First-principles data

When SiCl3 on the silicon-terminated (021) surface of C49-phase TiSi2 (lattice parameters a < c < b) is calculated with optB88-vdW//rev-vdW-DF2 (remark: the same calculation in rev-vdW-DF2 missed its lab check), the ΔE_f (vs. HCl(g), SiH4(g), H2(g)) is -3.35 eV.
We ran optB88-vdW//rev-vdW-DF2 on WHOF3 adsorbed on the W(110) surface (remark: the same calculation in rev-vdW-DF2 missed its lab check; some starts fell apart, so it may be short-lived) and found that its formation energy taking W(s), HF(g), H2O(g) and H2(g) as the reference states is -4.65 eV.
We ran optB88-vdW//rev-vdW-DF2 on CH2C(CH)N adsorbed on Al-terminated θ-CuAl2(001) (remark: the same calculation in rev-vdW-DF2 missed its lab check; the surface itself rearranges) and found that its ΔE_f (vs. CH4(g), NH3(g), H2(g)) is 2.60 eV.
We ran HSE06 (relaxed in HSE06) on an O vacancy in amorphous In-Ga-Zn oxide (In:Ga:Zn = 3:1:1) (mean over sites, Fermi level at the conduction band minimum, against ½O2) (remark: a learned potential made the glass; not checked against measurements; some of its traps are shallow in r2SCAN, and may ionise in a larger cell) and found that its formation energy at charge 0 is 3.29 eV.
We ran r²SCAN+rVV10//rev-vdW-DF2 on CH2C(O)CHCHCHCHCH adsorbed on Mo(110) (remark: the same calculation in rev-vdW-DF2 missed its lab check) and found that its ΔE_f (vs. CH4(g), H2O(g), H2(g)) is 4.51 eV.
When cyclic C(C(C)(CH3))CHCHC(CH)CHCH adsorbed on Ru(10-11) is calculated with optB88-vdW//rev-vdW-DF2 (remark: the same calculation in rev-vdW-DF2 missed its lab check), the formation energy relative to CH4(g) and H2(g) is 7.59 eV.
When nitrogen incorporated in place of oxygen in the amorphous InGaZnO4 network (O site originally coordinated by two Ga (1.88, 1.96 Å), Zn (2.08 Å) and In (2.28 Å), E_F at the CBM, referenced to ½N2 and ½O2) is calculated with r²SCAN (remark: a learned potential made the glass; not checked against measurements, and a related check on crystals missed; one site in one model), the formation energy at charge +1 is 5.14 eV and the formation energy at charge -1 is 4.01 eV.
When Ir(CO) adsorbed on the Ir(111) surface is calculated with RPBE//rev-vdW-DF2 (remark: the same calculation in rev-vdW-DF2 missed its lab check), the formation energy taking Ir(s), CH4(g), H2O(g) and H2(g) as the reference states is 2.38 eV.
When interstitial H near the interface of GeO2 on Ge(001) (2.4 Å into the amorphous GeO2 from interface 1, bonded to 1 O at charge +1, bonded to 1 O at charge -1, Fermi level at the VBM of Ge, against H2 molecules) is calculated with HSE06 (remark: one site in one model; its depth differs with its charge; not checked against measurements), the formation energy of the defect with charge q = +1 is -0.16 eV.
When chlorine interstitial defect in amorphous In-Ga-Zn oxide of metal composition In:Ga:Zn = 4:2:3 (at a site where it rests at charge -1 as a chloride ion, with Cl bonded to Zn at 2.61 Å, In at 2.61 Å, In at 2.87 Å, In at 2.90 Å, Fermi level at the conduction band minimum, against ½Cl2) is calculated with r²SCAN (remark: a learned potential made the glass; not checked against measurements; one site in one model), the formation energy at charge -1 is -0.54 eV.
We ran rev-vdW-DF2 on SiCl adsorbed on Ni/Si-terminated NiSi(111) precovered with 13.0 Si per nm² (1.16 nm² cell) (remark: this method missed its lab check on clean surfaces) and found that its ΔE_f (vs. SiH4(g), HCl(g), H2(g)) is -1.14 eV and its ΔE_ads relative to the clean surface (positive = weaker adsorption) is 0.74 eV.
We ran r²SCAN+rVV10//rev-vdW-DF2 on NHN adsorbed on Rh(111) (remark: the same calculation in rev-vdW-DF2 missed its lab check; the slab's lower magnetic state isn't used) and found that its formation energy relative to NH3(g) and H2(g) is 1.74 eV.